DFT results

We ran PBEsol on Cu2Ag2PI in P4mm, No. 99 (remark: doubtful: it includes the strain energy of another functional's geometry) and found that its formation energy from the elements is 0.04 eV atom⁻¹.
We ran PBE on Ti2HfN3 in Immm, No. 71 (ε_[100] = -2.4%, uniaxial) and found that its DOS near EF (about ±0.2 eV) is 0.413 states/eV per atom, its strain-induced change in total energy is 7.957 meV/atom and its uniaxial normal stress (compression negative) is -10.18 GPa.
When Cu2CN2 in I4/mmm (-1.5% biaxial strain in the (100) plane) is calculated with PBEsol (remark: doubtful), the minimum optical phonon frequency ω_min at the Γ point (imaginary modes negative) is 43.27 cm^-1.
When Al4SeS3 in P3m1 is calculated with PET-OMat-S+D3(BJ) (machine-learned potential), the minimum optical phonon frequency ω_min at the Γ point (imaginary modes negative) is -34.77 cm^-1.